DFT results

Task: estimate the transition-state theory on optB88-vdW//r2SCAN+rVV10 result for MoOCl4 adsorbed on a full inhibitor layer of ethanol (bound by EtOH → C2H5O* + ½ H2; 5.9 per nm²) on bare Mo(110) slab (at a gas pressure of 10 Pa, in a 1.54 nm² simulation cell) (remark: not checked against measurements; the adsorbed precursor is ionized, so this holds only at about one per cell; with estimated vibrations).
Answer: log10 of the equilibrium fractional coverage by the intact molecule at 400 °C, ignoring reactions 0.0

Task: estimate the transition-state theory on ωB97M-V//r2SCAN+rVV10 result for Mo(CO)6 adsorbed on a full inhibitor layer of 2,2,6,6-tetramethyl-3,5-heptanedione (enol) (bound by Hthd + OH* → C11H19O2* + H2O; 1.8 per nm²), less one molecule per cell, on amorphous Al2O3 with 7.2 OH per nm² (1.11 nm² cell, gas at 10 Pa) (remark: not checked against measurements; one patch of a glass that a learned potential made; the slab has a lower form; with estimated vibrations).
Answer: log10 of the equilibrium fractional coverage by the intact molecule at 250 °C, ignoring reactions -5.7

Q: What does transition-state theory on ωB97M-V//r2SCAN+rVV10 give for tris(acetylacetonato)iridium adsorbed on a full inhibitor layer of (dimethylamino)trimethylsilane (bound by SiMe3(NMe2) + H* → SiC3H9* + C2H7N; 0.7 per nm²) on methyl-functionalized amorphous SiO2 (model of SiOCH) with 2.8 Si-CH3/nm² and 1.4 OH/nm² (at a gas pressure of 10 Pa, in a 1.45 nm² simulation cell) (remark: not checked against measurements; crowded by its periodic images; one patch of a glass that a learned potential made; the slab may have a lower form; with estimated vibrations)?
A: The log10 of the equilibrium fractional coverage by the intact molecule at 250 °C, ignoring reactions is -4.8.

Task: estimate the transition-state theory on optB88-vdW//r2SCAN+rVV10 result for butanethiol adsorbed on bare Cu(110) slab (at a gas pressure of 10 Pa, in a 1.08 nm² simulation cell) (remark: not checked against measurements).
Answer: log10 of the equilibrium fractional coverage by the intact molecule at 250 °C, ignoring reactions -3.1

Q: What does transition-state theory on HSE06-D3(BJ)//r2SCAN+rVV10 give for tetrakis(tert-butoxo)hafnium adsorbed on a full inhibitor layer of acetylacetone (enol) (bound by Hacac + OH* → C5H7O2* + H2O; 3.3 per nm²), less one molecule per cell, on a-HfO2 with a surface OH coverage of 6.7 per nm² (at a gas pressure of 10 Pa, in a 1.19 nm² simulation cell) (remark: not checked against measurements; crowded by its periodic images; one patch of a glass that a learned potential made; with estimated vibrations)?
A: The log10 of the equilibrium fractional coverage by the intact molecule at 250 °C, ignoring reactions is -8.6.

Q: What does transition-state theory on optB88-vdW//r2SCAN+rVV10 give for bis(ethylcyclopentadienyl)ruthenium adsorbed on a full inhibitor layer of bis(dimethylamino)dimethylsilane (bound by SiMe2(NMe2)2 + H* → SiC4H12N* + C2H7N; 2.0 per nm²) on β-Si3N4(0001) with 6.0 OH and 6.0 NH per nm² (1.50 nm² cell, gas at 10 Pa) (remark: not checked against measurements; the slab has a lower form; with estimated vibrations)?
A: The log10 of the equilibrium fractional coverage by the intact molecule at 250 °C, ignoring reactions is -7.5.

Task: estimate the transition-state theory on rev-vdW-DF2//r2SCAN+rVV10 result for bis(tert-butylimido)bis(dimethylamido)molybdenum adsorbed on a full inhibitor layer of butanal (bound by butanal → C4H7O* + ½ H2; 4.0 per nm²) on bare W(110) slab (at a gas pressure of 10 Pa, in a 1.48 nm² simulation cell) (remark: not checked against measurements; with estimated vibrations).
Answer: log10 of the equilibrium fractional coverage by the intact molecule at 250 °C, ignoring reactions -11.3

Q: What does transition-state theory on optB88-vdW//r2SCAN+rVV10 give for MoCl5 adsorbed on a full inhibitor layer of methanethiol (bound by MeSH → CH3S* + ½ H2; 6.2 per nm²), less one molecule per cell, on bare TiN(100) surface (at a gas pressure of 10 Pa, in a 1.78 nm² simulation cell) (remark: not checked against measurements; it binds more strongly between the inhibitors; its electronic state is in doubt; the adsorbed precursor is ionized, so this holds only at about one per cell; with estimated vibrations)?
A: The log10 of the equilibrium fractional coverage by the intact molecule at 400 °C, ignoring reactions is -3.7.

Task: estimate the transition-state theory on HSE06-D3(BJ)//r2SCAN+rVV10 result for bis(ethylcyclopentadienyl)ruthenium adsorbed on a full inhibitor layer of acetic acid (bound by AcOH + OH* → C2H3O2* + H2O; 4.1 per nm²), less one molecule per cell, on a-TiO2 with a surface OH coverage of 4.1 per nm² (at a gas pressure of 10 Pa, in a 1.46 nm² simulation cell) (remark: not checked against measurements; one patch of a glass that a learned potential made; with estimated vibrations).
Answer: log10 of the equilibrium fractional coverage by the intact molecule at 250 °C, ignoring reactions -2.9

Task: estimate the transition-state theory on optB88-vdW//r2SCAN+rVV10 result for PCl3 adsorbed on 2×1-reconstructed Si(100) with both atoms of each dimer terminated by one H apiece (at a gas pressure of 10 Pa, in a 1.18 nm² simulation cell) (remark: not checked against measurements).
Answer: log10 of the equilibrium fractional coverage by the intact molecule at 250 °C, ignoring reactions -8.5

Q: What does transition-state theory on r2SCAN+rVV10 give for bis(ethylcyclopentadienyl)ruthenium adsorbed on a full inhibitor layer of aniline (bound by aniline + OH* → C6H6N* + H2O; 4.2 per nm²) on Cu2O(100) model of the Cu native oxide, with 5.6 bridging OH sites per nm² (at a gas pressure of 10 Pa, in a 1.43 nm² simulation cell) (remark: not checked against measurements; with estimated vibrations)?
A: The log10 of the equilibrium fractional coverage by the intact molecule at 250 °C, ignoring reactions is -8.4.

Q: What does transition-state theory on rev-vdW-DF2//r2SCAN+rVV10 give for p-toluidine adsorbed on bare Ru(0001) slab (at a gas pressure of 10 Pa, in a 1.01 nm² simulation cell) (remark: this method missed its lab check on desorption)?
A: The log10 of the equilibrium fractional coverage by the intact molecule at 250 °C, ignoring reactions is 0.0.

Q: What does transition-state theory on rev-vdW-DF2//r2SCAN+rVV10 give for MoO2Br2 adsorbed on amorphous Ta2O5 with 4.7 OH per nm² (1.27 nm² cell, gas at 10 Pa) (remark: not checked against measurements; includes a surface proton's move; one patch of a glass that a learned potential made; the slab has a lower form)?
A: The log10 of the equilibrium fractional coverage by the intact molecule at 250 °C, ignoring reactions is -2.3.